Calculations on NOTa (C2/m) (-1.6% (100) biaxial strain) with r2SCAN (remark: doubtful) yield a directionally averaged hole effective mass (harmonic mean) of 1.108 mₑ.
With PBEsol, we obtain for AgCu$_{5}$Ru$_{2}$ (P3m1) (uniaxially strained by +3% along [0001], zero transverse strain) a reflectance at 589 nm of 68.06 %, a n(589 nm) of 2.429, an absorption index k at 589 nm of 4.320, a n(193 nm) of 0.990 and an absorption index k at 193 nm of 1.767.
With HSE06, we obtain for Ba2UNiO6 (Fm-3m) a net magnetic moment μ of 0.20 μB per atom.
Calculations on Ca2MgTe3 (Immm) with HSE06 yield a calculated band gap of 2.41 eV.
Calculations on In$_{5}$PSb$_{4}$ (I$\bar{4}$) (pressure: 3 GPa) with PET-OMat-S (machine-learned potential) yield a volume of 32.1 Å^3/atom.
With r2SCAN, we obtain for TiFe2In (P4/mmm) (remark: doubtful: it relaxed to a cell whose proportions differ from the given one's by over 8%) a formation energy from the elements of 0.01 eV/atom.
With PET-OMat-S (machine-learned potential), we obtain for CdHf$_{4}$Mg$_{3}$Pd$_{6}$ (Pm) (remark: without LO-TO splitting) a highest phonon wavenumber at q = 0 (without LO–TO splitting) of 285 cm⁻¹.
Calculations on Hg$_{3}$S$_{2}$Sn$_{3}$Te$_{4}$ (P4mm) with MACE-MPA-0 (machine-learned potential) yield a formation energy from the elements of -0.19 eV/atom.
Calculations on Co$_{2}$NiSi$_{5}$Ti (P3m1) with PET-OMat-S (machine-learned potential) yield a formation energy from the elements of -0.49 eV/atom.
Calculations on Ag$_{2}$Ga$_{3}$Sr (P6/mmm) with HSE06 (remark: doubtful: it includes the strain energy of another functional's geometry) yield a formation energy from the elements of -0.29 eV/atom.
With r2SCAN, we obtain for BaCuGaPd (R3m) an a-axis lattice constant of 4.375 Å, a c-axis length of 16.92 Å, a density of 6.699 g cm⁻³ and an average distance from each atom to its closest neighbor of 2.707 Å.
Calculations on GeSi (Pnnm) with r2SCAN yield a bulk modulus K of 85 GPa.
Calculations on GaIn$_{4}$Ti$_{5}$ (P4/mmm) with rSCAN yield a mean density of states in a window of roughly ±0.2 eV centred on E$_{F}$ of 0.733 states/eV per atom.
Calculations on AsCo$_{2}$MgP (Cm) with HSE06 yield a mean density of states in a window of roughly ±0.4 eV centred on E$_{F}$ of 0.339 states/eV per atom.
With PBEsol, we obtain for tetragonal perovskite HfO$_{3}$Sr a lowest optical-branch frequency at the BZ center (negative for an imaginary mode) of -72.61 cm⁻¹, an average ε$_{∞}$ of 4.444, a direction-averaged n(0) of 2.108 and a birefringence (n$_{e}$ − n$_{o}$) of 0.033.
Calculations on Ba$_{2}$CuInO$_{3}$S (P4/nmm) with PBEsol yield a volume of 17.4 Å^3/atom.